Simulation summary

compound & space group & functional & result \\
\hline
Cd1 O3 Zn2 & P6$_{3}$mc & PET-OMat-S (machine-learned potential) & G$_{VRH}$ 33.15 GPa; Hill-averaged Young's modulus 90.48 GPa; single-crystal elastic constant C11 151.6 GPa; single-crystal elastic constant C12 85.30 GPa; single-crystal elastic constant C13 86.31 GPa; single-crystal elastic constant C33 188.4 GPa \\
ordered InP$_{0.5}$As$_{0.5}$ & C2 & GFN1-xTB (tight binding) & G$_{VRH}$ 18.82 GPa; Hill-averaged Young's modulus 51.10 GPa; Poisson's ratio ν$_{H}$ in the Hill approximation 0.358; Vickers hardness (empirical model) 2.842 GPa; polycrystalline longitudinal sound velocity 4.078 km s⁻¹; transverse sound velocity v$_{t}$ of the polycrystalline aggregate 1.919 km s⁻¹ \\